Q: What does PBE+D3 give for In4SbAs2P [P-42m]?
A: The ΔE_f is -0.20 eV per atom.

Task: estimate the PET-OMAD-S (machine-learned potential) result for Cd3Zn3S4Se2 [P3m1].
Answer: ΔE_f -0.66 eV per atom

Task: estimate the MACE-MPA-0 (machine-learned potential) result for SnCdCs2Br5Cl [No. 38].
Answer: ΔE_f -1.42 eV per atom

As measured, MoO3 (molybdite, Pnma) has a formation enthalpy of -745.2 kJ/mol (298 K).
Task: estimate the GGA-PBEsol result for MoO3 [Cmcm] (remark: doubtful: it includes the strain energy of another functional's geometry).
Answer: ΔE_f -2.06 eV per atom